Calculated properties

[RPBE] bcc Fe (Im-3m), substitutional germanium: site-projected magnetic moment at the solute, μ_solute = -0.1 μB, defect-induced magnetic moment change ΔM = -0.9 μB
[harmonic transition-state theory on r2SCAN+rVV10//rev-vdW-DF2] reaction (EtCp)* → cyclo[C(CH2CH2)CHCHCHCH]* + H* on Al/Ru-terminated RuAl(110) (remark: the same calculation in rev-vdW-DF2 missed its lab check on barriers; the slab's lower magnetic state isn't used): log10 of the forward rate constant in s⁻¹ at 200 °C = 8.7, log10 of the forward rate constant in s⁻¹ at 300 °C = 9.4, log10 of the forward rate constant in s⁻¹ at 400 °C = 9.8, log10 of the reverse rate coefficient in s⁻¹ per surface site at 300 °C, for unit coverages of the reacting species = 5.2
[ωB97X-D3(BJ)] gas-phase ligand-exchange TS for PtF6 + BCl3 → PtClF5 + BCl2F, 2-step triplet route, step 2: imaginary frequency ν‡ (absolute value) = 116 cm-1, Hirshfeld group charge Q of the atoms originating from the first reactant = -0.17 e, fragment spin population of reactant 1 = 1.06
[ωB97M-V//ωB97X-D3(BJ)] the gas-phase protolysis Ga(CH3)2Cl + HCl → Ga(CH3)Cl2 + CH4: enthalpy change of the reaction at 298 K = -123.4 kJ/mol, ΔG of reaction at 100 °C and 1 bar = -120.9 kJ/mol, ΔG of reaction at 200 °C and 1 bar = -120.2 kJ/mol, ΔG of reaction at 300 °C and 1 bar = -119.4 kJ/mol, ΔG of reaction at 400 °C and 1 bar = -118.5 kJ/mol
[HSE06 ΔSCF] amorphous HfO2 film on amorphous SiO2, O atom (bonded to 4 Hf at 2.03 to 2.69 Å; 4.5 Å from the defect's centre; 5.3 Å into the amorphous HfO2 from the interface) at interstitial H (charge -1; 2.9 Å into the amorphous HfO2 from the interface) in a stack (remark: atoms' shifts narrowly missed their lab check; one small model of the interface; includes a wider rearrangement of the stack): O 1s chemical shift from the average binding energy in the bulk-like region of the amorphous HfO2 in the absence of the defect = -0.77 eV
[HSE06 (partly with r2SCAN force constants) + T-matrix and Boltzmann transport] 4H-SiC (P63mc), Fe on Si's site, 4H polytype, hexagonal (h) Si site, charge +2, 2 unpaired electrons, no free-carrier scattering, 1e20 defects/cm³, averaged over directions (remark: the same calculation in r2SCAN missed its lab check on dopants that give free carriers; the defect's scattering is probably a little low; leaves out scattering by the defect's spin or reorientation; from a small supercell, whose images affect the defect strongly): lattice thermal conductivity κ_L at room temperature including only the force-constant perturbation of the defect = 298 W m-1 K-1
[PBE0-D3(BJ)//ωB97X-D3(BJ)] reactant complex of the gas-phase oxygen transfer Pt(CH3)2(CO) + N2O → PtO(CH3)2(CO) + N2, 2S+1 = 1 (remark: not checked against measurements): ΔH_298 with respect to the isolated reactants = -23.8 kJ/mol
[hybrid DFT (HSE06)] C on Si's site near the interface of nitrided SiO2 on the polar faces of 4H-SiC, 1.1 Å into the 4H-SiC from interface 2, the C face, (000-1), of 4H-SiC against nitrided SiO2, at a site bonded to 2 C + 2 N (remark: one site in one model; its depth differs with its charge): total spin magnetic moment (q = -4) = 0.00 μB, nearest-neighbor distance of the C atom, to C, charge state -4 = 1.345 Å, IAO-based partial atomic charge on C at total charge -4 = -0.26 e
[PBEsol ΔSCF on r2SCAN+rVV10 geometries] Ta2O5 (amorphous, 4.7 surface OH per nm²), surface Ta atom (bonded to 5 O, and to Cl of the adsorbate; 1.9 Å below the adsorbate-free surface's top heavy atom) beside reacted HCl (split into Cl (on Ta) and H (on O)), 0.79 nm⁻² coverage (remark: its lab check passed, but had no case like this; one small patch, and a learned potential made the glass; the surface is metastable, as it has a lower form; other products may be lower; less sure for a transition metal in a compound): binding energy offset of the tantalum 4f7/2 photoemission peak from the substrate's own peak = 0.04 eV
[r2SCAN molecular dynamics] Si(100)-(2×1), with one F on each dimer atom, one impact of a neutral 75 eV Ar atom, incident along the normal, aimed at a point 0.1 Å from the highest atom, which is F, on a line that passes 0.11 Å from F 1.5 Å above the top and 0.60 Å from Si at the top, slab at 0 K, depths below the host's highest atom, negative above it (remark: one trajectory, not a mean): ΔE_pot(t = 0.7 fs) = -0.01 eV, ΔE_pot(t = 4.1 fs) = 0.14 eV, ΔE_pot(t = 7.5 fs) = 2.16 eV, ΔE_pot(t = 11.1 fs) = 15.23 eV, ΔE_pot(t = 14.5 fs) = 31.29 eV, ΔE_pot(t = 16.4 fs) = 31.52 eV
[transition-state theory on ωB97M-V//r2SCAN+rVV10] Ge(100)-(2×1), SH + H on every dimer, non-alternating (all SH on the same side of the dimer row), reaction S-H* + ZnEt2 → S-ZnEt* + C2H6 (first ligand exchange), surface supercell of 1.28 nm² (remark: r2SCAN+rVV10 missed its lab check on barriers): log10[k(100 °C)/s⁻¹], starting from the adsorbed state = 1.8, log10[k(200 °C)/s⁻¹], starting from the adsorbed state = 4.0, log10[k(300 °C)/s⁻¹], starting from the adsorbed state = 5.5, log10[k(400 °C)/s⁻¹], starting from the adsorbed state = 6.5
[DFT (r2SCAN)] nitrogen vacancy (V_N) in the vicinity of the Si3N4/Si(111) interface, interface 1, depth 2.4 Å into a-Si3N4, 3 silicon neighbors (remark: one site in one model; one charge is only metastable; the same calculation in HSE06 missed its lab check): E(+1/0) − E_V, with E_V of Si = 2.13 eV
[DFT (r2SCAN)] amorphous In-Zn oxide (In:Zn = 1:2), nearest metal to an H on metal at interstitial H (charge -1) (remark: such values missed their lab check; a learned potential made the glass; some sites may ionize in a larger cell; some sites aren't minima in HSE06; some sites include a lasting rearrangement of the glass; most sites probably have a lower form): ⁶⁷Zn nuclear quadrupole coupling constant C_Q (mean absolute value, 24 sites with Zn in that position) = 18.8 MHz, unsigned ⁶⁷Zn QCC (C_Q), min. over 24 Zn sites = 8.8 MHz, largest absolute ⁶⁷Zn quadrupole coupling constant C_Q among 24 sites occupied by Zn = 32.4 MHz, 1σ variation over 24 Zn sites in the unsigned ⁶⁷Zn NMR quadrupolar coupling C_Q = 6.7 MHz, average of abs(C_Q) for zinc-67 over the 15 sites where it is bound to 3 O and 1 H = 20.5 MHz, average of abs(C_Q) for zinc-67 over the 9 sites where it is bound to 4 O and 1 H = 15.9 MHz
[rev-vdW-DF2] reaction MoH2Cp2* → MoHCp2* + H* on Si-terminated Mo5Si3(110) (remark: this method puts whole depositions too far uphill): energy of reaction with all species adsorbed separately = -0.84 eV
[PBEsol + non-self-consistent spin-orbit coupling on rescaled r2SCAN geometries] cubic Rh (Fm-3m), isolated [100] wire in vacuum, 0.98 nm in diameter,, 21-atom repeat unit, axial transport at 300 K (remark: not checked against measurements; functionals differ widely on its moments): ballistic electrical conductance for a chemical potential shift of -0.2 eV = 11.0 G₀, ballistic electrical conductance for a chemical potential shift of +0.2 eV = 9.72 G₀
[G0W0@ωB97X-D3(BJ)//ωB97X-D3(BJ)] gaseous WCl2Br3, name: tribromodichlorotungsten (remark: not checked against measurements): binding energy of occupied level 19 counted down from the HOMO, degenerate levels counted once = 24.7 eV, binding energy of occupied level 20 counted down from the HOMO, degenerate levels counted once = 26.0 eV
[DFT (r2SCAN)] GeTe (R3m), polar rhombohedral structure, in tension along [2-1-10], other stresses relaxed (remark: past the first instability in r2SCAN): true stress in tension at 5% strain = 3.22 GPa, true stress in tension at 7.5% strain = 4.63 GPa, true stress in tension at 10% strain = 5.84 GPa, true stress in tension at 12.5% strain = 6.83 GPa, true stress in tension at 15% strain = 7.48 GPa, true stress in tension at 17.5% strain = 7.83 GPa
[LC-ωPBE-D3(BJ)/SMD//B3LYP-D4] aqueous Si–Si bond cleavage in Si(SiH3)2(OH)-SiH3 (a cluster model of silicon) by H2O with the assistance of NH3, 1 M etchant, +3 explicit H2O, direct reaction, no adduct formed (remark: this method missed its lab check; the change with temperature is unreliable): log10 of the per-bond transition state theory rate in s⁻¹ at 80 °C in 1 M etchant = 1.0
[r2SCAN-D4/SMD//B3LYP-D4] the aqueous cleavage of the Ti-N bond of Ti(OH)3-NHTi(OH)3 (a cluster model of the oxidised surface of a nitride of Ti) by two HF, 3 further explicit waters, etchant at 1 mol/L, its parts already together, a path on which the metal first binds the new group (remark: this method missed its lab check; the metal has fewer neighbors than in many solids, so may react far more easily than its film; the metal may hold too few waters; ωB97M-V's barriers on metals are below measured ones; forms with a further bridge, which can be much lower, were left out): Δ‡G at 25 °C (greatest increase from the reactants or any preceding local minimum) = 31.8 kJ/mol, log10(k_Eyring/s⁻¹) per bond at 25 °C with 1 mol/L pre-associated etchant = 7.2
[hybrid DFT (HSE06)] alpha-quartz SiO2 (P3_221), potassium-boron pair (K_i–B_Si), ground-state structure at each charge state q (remark: not checked against measurements): relaxation volume for q = +1, E_F at the VBM = 35.5 Å^3, relaxation volume in charge state +1 with the Fermi level at the conduction band minimum = 52.3 Å^3
[RPBE on r2SCAN geometries] an extra La atom in amorphous TaC, relaxed from the largest voids, mean over sites (remark: not checked against measurements; a learned potential made the glass; an estimate, as the glass settled further at some sites; the glass settled further at some sites): E_sol (ref. bulk La) = -0.13 eV
[HSE06 on r2SCAN geometries] non-crystalline In-Zn oxide of metal composition In:Zn = 1:3, O atom (bonded to 2 In and 2 Zn; 3.65 Å from the defect) at an O vacancy with one H 3.7 Å away (charge -1; as H on metal; the missing O was bonded to 4 Zn; the metals nearest to the vacant site are Zn at 1.3 Å, Zn at 1.7 Å, Zn at 1.7 Å, Zn at 2.8 Å and In at 3.3 Å) (remark: such values missed their lab check; a learned potential made the glass; it may ionize in a larger cell; metals trap two of the electrons, and in HSE06 such forms are almost never as stable as charge +1; includes a lasting rearrangement of the glass): ¹⁷O C_Q = -1.83 MHz
[DFT-PBEsol] cubic Au (Fm-3m), substitutional In (Au site) at the 1/2⟨110⟩ dislocation of 60° character, b = 1/2⟨110⟩, line direction ⟨110⟩, slip plane (111), defect spacing of 8.7 Å along the line: shortest interatomic distance to In at the core = 2.82 Å, Loewdin partial charge of the indium atom at the dislocation core = -1.00 e, lowest-energy site to core center distance = 5.2 Å, excess Voronoi volume of its most stable site in the clean dislocation core = 4.1 %
[r2SCAN+rVV10 on rescaled r2SCAN geometries] trigonal Al3Ni2 (P-3m1), V_Al–He complex, He at V_Al, lowest-energy of the inequivalent Al sites, CN = 5 Ni + 3 Al, E_f of V_Al included, μ_He from He gas, μ_Al from pure Al (remark: not checked against measurements; a lower form may have been missed): solution energy without ZPE correction = 4.86 eV, dissolution energy with r2SCAN zero-point correction = 4.92 eV
[r2SCAN molecular dynamics] bare Mo(110), one impact of a neutral 25 eV Ne atom, incident along the normal, on a line that passes 0.87 Å from Mo at the top and 0.84 Å from Mo 2.1 Å below the top, slab at 0 K, depths below the host's highest atom, negative above it (remark: one trajectory, not a mean): E_k(slab) after 280.5 fs = 2.97 eV
[r2SCAN+rVV10] silver (111) surface, bare before adsorption, with 4.6 × 10¹⁴ F atoms/cm² adsorbed, reaction HF(g) → F(surface) + 1/2 H2(g), cell area 0.86 nm² (remark: this method missed its lab check): average ΔE of reaction over the coverage range from zero to the present coverage = -0.07 eV
[HSE06 on r2SCAN+rVV10 geometries] 2H-MoTe2 (P63/mmc) with O on 6.25% of the Te sites (1.6×10²¹ cm⁻³), bulk layered crystal, periodic array of neutral dopants, at the undoped r2SCAN+rVV10 lattice, no spin-orbit coupling (remark: not checked against measurements): energy of the conduction valley at K relative to the band edge in the undoped host = 0.175 eV, depth of the valence valley at K below the valence band edge in the undoped host = 0.054 eV, doping-induced change in the depth of the K valence valley below the VBM = 0.308 eV
[HSE06-D3(BJ)//r2SCAN+rVV10] amorphous Si2N2O with 1.7 NH2, 3.4 OH and 3.4 NH per nm², etch step (*NH)2(*O)Si(OH) + HF(g) + NH3(g) → (*NH)2SiF(OH) + *OH + NH3(g) (HF breaking the Si-O back bond, with NH3 as the proton's relay), at the Si that starts bonded to O at 1.62, O at 1.66, N at 1.70 and N at 1.73 Å, whose 1.66 Å bond breaks, 1.18 nm² cell (remark: not checked against measurements; its edge-sharing tetrahedra may be unusually reactive; one patch of a glass that a learned potential made; one site of one small amorphous model; the surface is metastable, as it has a lower form): net energy change from isolated reactants to isolated products = -0.77 eV, reaction energy from separated reactants to adsorbed products = -1.30 eV, E_des of the gaseous product = 0.53 eV
[PBEsol at r2SCAN's lattice] bixbyite Y2O3, silicon-germanium pair (Si_Y–Ge_Y), charge 0, C1 symmetry, local vibrational mode: the 2nd highest of 4, mainly a stretch of O-Si (remark: its lab check passed, but had no case like this): ω_harm = 752 cm-1
[DD-PBE0 on r2SCAN geometries] additional germanium atom in the amorphous La2O3 matrix, charge state +2, E_F at midgap, averaged over the lowest-energy site of each cell (remark: not checked against measurements; a learned potential made the glass; the glass settled further in some cells; this method may prefer other sites): E_sol vs. isolated Ge atom = -4.89 eV
[hybrid DFT (HSE06)] cubic ordered Mg0.75Cd0.25Te (P-43m), platinum dopant on a cadmium site, alloy with an ordered atomic arrangement (remark: spin-orbit coupling matters here, and is left out; less sure for a partly filled d or f shell; the host's gap may be too narrow): (+1/0) defect level above the top of the valence band = 0.57 eV, (+1/0) defect level below the bottom of the conduction band = 2.18 eV, (0/-1) defect level above the top of the valence band = 1.55 eV, (0/-1) defect level below the bottom of the conduction band = 1.21 eV, (-1/-2) defect level above the top of the valence band = 2.39 eV, (-1/-2) defect level below the bottom of the conduction band = 0.36 eV
[hybrid DFT (HSE06)] wurtzite ZnO, indium-silver pair (In_Zn–Ag_Zn), charge +1, spin 1/2, about C1 symmetry, nucleus: Zn with 4 O at 1.95 to 1.99 Å, 3.05 Å from the atom with the most spin: spin-up minus spin-down electron count in the atom's Voronoi cell = 0.005 electrons, net s-electron spin within the atom's projector augmented-wave sphere = -0.002 electrons, site-projected net spin of p character (PAW sphere) = -0.001 electrons, N_d↑ − N_d↓ in the atom's PAW sphere = 0.006 electrons